1. O vacancy with added H and OH near the interface of Si4O5N2 on Si(001), at a depth of 0.3 Å in amorphous Si4O5N2 from interface 1: DFT-HSE06 (remark: one site in one model; a lower structure may be missing; its depth differs with its charge; not checked against measurements) binding energy (positive if bound) relative to a free H atom and a free OH radical (charge 0 before and after) 6.72 eV, binding energy (positive if bound) relative to a free H atom and a free OH radical (Fermi level at the VBM of Si) 6.72 eV, binding energy (positive if bound) relative to a free H atom and a free OH radical (Fermi level at mid-gap of Si) 6.72 eV, binding energy (positive if bound) relative to a free H atom and a free OH radical (Fermi level at the CBM of Si) 6.72 eV